Simulation summary

* CuO$_{2}$Sr (Cmcm), -1% uniaxial strain along [010]: r²SCAN net magnetic moment μ 0.2 μ_B/atom
* CoNi$_{3}$ (P-6m2): r²SCAN net magnetic moment μ 1.0 μ_B/atom [measured: CoNi3 (Fm-3m): saturation moment per atom 0.9 μB (extrapolated to 0 K and infinite field, magnetic induction)]
* F$_{6}$OsSr (R-3m), on the lattice of BaOsF6: SCAN+rVV10 net magnetic moment μ 0.2 μ_B/atom
* Ru6CoCu (Pm-3), on the lattice of Ru6CoAg: PBEsol (remark: doubtful) net magnetic moment μ 0.2 μ_B/atom